DFT results

- MnGa2S4 in I-4: DFT-r2SCAN specific heat at constant volume at 298 K 0.483 J/g·K
- Na4HgAs2 in R-3m: r²SCAN+rVV10 specific heat at constant volume at 298 K 0.380 J/g·K
- apatite-type Ba5Os3O15Cl: DFT-r2SCAN specific heat at constant volume at 298 K 0.308 J/g·K
- CaMg2Ti2O7 in Cmc21: DFT-r2SCAN specific heat at constant volume at 298 K 0.764 J/g·K
- Tl2Zr3OF12 in R-3m: DFT-r2SCAN specific heat at constant volume at 298 K 0.410 J/g·K
- CsPO2F2 in Pnma: DFT-r2SCAN specific heat at constant volume at 298 K 0.471 J/g·K
- NaMgF3 in Pnma: DFT-r2SCAN specific heat at constant volume at 298 K 1.01 J/g·K
- TlZn(SO4)Cl in P21/c: DFT-r2SCAN specific heat at constant volume at 298 K 0.367 J/g·K
- C12H10MnN4O10 in C2/c: r²SCAN+rVV10 specific heat at constant volume at 298 K 0.926 J/g·K
- AgGa5S8 in P-42m: DFT-r2SCAN specific heat at constant volume at 298 K 0.437 J/g·K
- Sr3Ca5Te8 in R-3m: r²SCAN+rVV10 specific heat at constant volume at 298 K 0.261 J/g·K
- NbP4O12 in C2/c: DFT-r2SCAN specific heat at constant volume at 298 K 0.642 J/g·K
- Sr6ScAl(BO3)6 in R-3: DFT-r2SCAN specific heat at constant volume at 298 K 0.558 J/g·K
- Sr4Mn3O8Cl2 in I4/mmm: r²SCAN+U+rVV10 specific heat at constant volume at 298 K 0.493 J/g·K
- Li2CdI4 in I-4: r²SCAN+rVV10 specific heat at constant volume at 298 K 0.261 J/g·K
- Mg2Te3 in C2/c: r²SCAN+rVV10 specific heat at constant volume at 298 K 0.277 J/g·K